Computed values

[HSE06 with spin–orbit coupling] LiMnO₄·3H₂O in P6₃mc, free carriers (electrons) (remark: The electrons are so heavy that they may hop rather than move in bands, which the calculation assumes): Seebeck coefficient at 600 K and a carrier concentration of 1e+18 cm⁻³ = -896 uV/K, Seebeck coefficient at 600 K and a carrier concentration of 1e+19 cm⁻³ = -697 uV/K, Seebeck coefficient at 600 K and a carrier concentration of 1e+20 cm⁻³ = -499 uV/K, Seebeck coefficient at 600 K and a carrier concentration of 1e+21 cm⁻³ = -300 uV/K
[HSE06 with spin–orbit coupling] KHC₃O₂ in P2₁/c, holes (remark: The holes are so heavy that they may hop rather than move in bands, which the calculation assumes): Seebeck coefficient at 600 K and a carrier concentration of 1e+18 cm⁻³ = 820 uV/K, Seebeck coefficient at 600 K and a carrier concentration of 1e+19 cm⁻³ = 622 uV/K, Seebeck coefficient at 600 K and a carrier concentration of 1e+20 cm⁻³ = 423 uV/K, Seebeck coefficient at 600 K and a carrier concentration of 1e+21 cm⁻³ = 219 uV/K
[HSE06 with spin–orbit coupling] CdAlCl4 in P-1, electrons: Seebeck coefficient at 600 K and a carrier concentration of 1e+18 cm⁻³ = -549 uV/K, Seebeck coefficient at 600 K and a carrier concentration of 1e+19 cm⁻³ = -353 uV/K, Seebeck coefficient at 600 K and a carrier concentration of 1e+20 cm⁻³ = -169 uV/K, Seebeck coefficient at 600 K and a carrier concentration of 1e+21 cm⁻³ = -39 uV/K
[r2SCAN with spin–orbit coupling] Cd₂BaLi₂Ge₂ in R3̄m, holes (remark: The undoped crystal's own electrons and holes change the coefficient by 10 μV/K or more up to 10²¹ per cm³ at 300 K, up to 10²¹ at 600 K and up to 10²¹ at 900 K, and the second set's often at heavier doping and lower temperature too. Those values, of which some even have their sign reversed, hang on the overlap, and on giving electrons and holes the same relaxation time. r2SCAN can close a real gap. HSE06 gives these bands no gap): Seebeck coefficient at 600 K and a carrier concentration of 1e+18 cm⁻³ = -15 uV/K, Seebeck coefficient at 600 K and a carrier concentration of 1e+19 cm⁻³ = -15 uV/K, Seebeck coefficient at 600 K and a carrier concentration of 1e+20 cm⁻³ = -14 uV/K, Seebeck coefficient at 600 K and a carrier concentration of 1e+21 cm⁻³ = -7 uV/K
[r2SCAN with spin–orbit coupling] magnesium tin nitride in I4̄2d, holes: Seebeck coefficient at 600 K and a carrier concentration of 1e+18 cm⁻³ = 778 uV/K, Seebeck coefficient at 600 K and a carrier concentration of 1e+19 cm⁻³ = 580 uV/K, Seebeck coefficient at 600 K and a carrier concentration of 1e+20 cm⁻³ = 382 uV/K, Seebeck coefficient at 600 K and a carrier concentration of 1e+21 cm⁻³ = 192 uV/K
[r2SCAN with spin–orbit coupling] orthorhombic zinc germanium nitride in Pna2₁, holes: Seebeck coefficient at 600 K and a carrier concentration of 1e+18 cm⁻³ = 704 uV/K, Seebeck coefficient at 600 K and a carrier concentration of 1e+19 cm⁻³ = 507 uV/K, Seebeck coefficient at 600 K and a carrier concentration of 1e+20 cm⁻³ = 315 uV/K, Seebeck coefficient at 600 K and a carrier concentration of 1e+21 cm⁻³ = 149 uV/K
[HSE06 with spin–orbit coupling] NaCa4(BO3)3 in Ama2, electrons: Seebeck coefficient at 600 K and a carrier concentration of 1e+18 cm⁻³ = -509 uV/K, Seebeck coefficient at 600 K and a carrier concentration of 1e+19 cm⁻³ = -313 uV/K, Seebeck coefficient at 600 K and a carrier concentration of 1e+20 cm⁻³ = -136 uV/K
[HSE06 with spin–orbit coupling] SnScSe₃ in Cmc2₁, free carriers (electrons): Seebeck coefficient at 600 K and a carrier concentration of 1e+18 cm⁻³ = 3 uV/K, Seebeck coefficient at 600 K and a carrier concentration of 1e+19 cm⁻³ = 3 uV/K, Seebeck coefficient at 600 K and a carrier concentration of 1e+20 cm⁻³ = 4 uV/K, Seebeck coefficient at 600 K and a carrier concentration of 1e+21 cm⁻³ = 6 uV/K
[r2SCAN with spin–orbit coupling] ScSeS in C2/m, free carriers (electrons) (remark: The undoped crystal's own electrons and holes change the coefficient by 10 μV/K or more up to 10¹⁹ per cm³ at 600 K and up to 10²⁰ at 900 K, and the second set's often at heavier doping and lower temperature too. Those values hang on the gap, and on giving electrons and holes the same relaxation time. r2SCAN usually makes a gap too narrow. HSE06 gives these bands a gap of 0.89 eV): Seebeck coefficient at 600 K and a carrier concentration of 1e+18 cm⁻³ = -79 uV/K, Seebeck coefficient at 600 K and a carrier concentration of 1e+19 cm⁻³ = -321 uV/K, Seebeck coefficient at 600 K and a carrier concentration of 1e+20 cm⁻³ = -196 uV/K, Seebeck coefficient at 600 K and a carrier concentration of 1e+21 cm⁻³ = -65 uV/K
[HSE06 with spin–orbit coupling] Hf3GeO8 in P-43m, holes: Seebeck coefficient at 600 K and a carrier concentration of 1e+18 cm⁻³ = 894 uV/K, Seebeck coefficient at 600 K and a carrier concentration of 1e+19 cm⁻³ = 696 uV/K, Seebeck coefficient at 600 K and a carrier concentration of 1e+20 cm⁻³ = 498 uV/K, Seebeck coefficient at 600 K and a carrier concentration of 1e+21 cm⁻³ = 298 uV/K
[r2SCAN with spin–orbit coupling] ScLaO₂S in P4mm, holes: Seebeck coefficient at 600 K and a carrier concentration of 1e+18 cm⁻³ = 653 uV/K, Seebeck coefficient at 600 K and a carrier concentration of 1e+19 cm⁻³ = 456 uV/K, Seebeck coefficient at 600 K and a carrier concentration of 1e+20 cm⁻³ = 269 uV/K, Seebeck coefficient at 600 K and a carrier concentration of 1e+21 cm⁻³ = 123 uV/K
[r2SCAN with spin–orbit coupling] Y₂SeS₂ in Immm, free carriers (electrons): Seebeck coefficient at 600 K and a carrier concentration of 1e+18 cm⁻³ = -531 uV/K, Seebeck coefficient at 600 K and a carrier concentration of 1e+19 cm⁻³ = -336 uV/K, Seebeck coefficient at 600 K and a carrier concentration of 1e+20 cm⁻³ = -162 uV/K, Seebeck coefficient at 600 K and a carrier concentration of 1e+21 cm⁻³ = -78 uV/K